Simulation summary

At the rev-vdW-DF2 level, Rh in place of one Si atom 2.5 Å below the Si-terminated tetragonal MoSi2(112) surface (remark: this method missed its lab check on pure metals) shows a substitution energy (Rh taken from solid Rh, Si returned to solid Si) of 1.54 eV and a segregation energy (from the like site 4.4 Å deep, negative if this site is favored) of -0.80 eV.